[r2SCAN] Pt12In3Ga (P4/mmm, tetragonal): elastic stiffness C11 = 289 GPa, elastic stiffness C12 = 194 GPa, elastic stiffness C13 = 190 GPa, elastic stiffness C33 = 293 GPa, elastic stiffness C44 = 85.5 GPa, elastic stiffness C66 = 86.5 GPa
[r2SCAN] BaPtZnGa (R3m, rhombohedral): elastic stiffness C11 = 134 GPa, elastic stiffness C12 = 67.3 GPa, elastic stiffness C13 = 27.2 GPa, elastic stiffness C33 = 88.0 GPa, elastic stiffness C44 = 10.7 GPa, elastic stiffness C14 = -2.4 GPa